DFT results

At the HSE level, a substitutional Sc impurity at the In site (Sc(In)) in InSb-I shows a r_min(Sc–Sb), charge state q = 0 of 2.83 angstrom and a displacement of Sc from the lattice site in charge state 0 of 0.13 angstrom.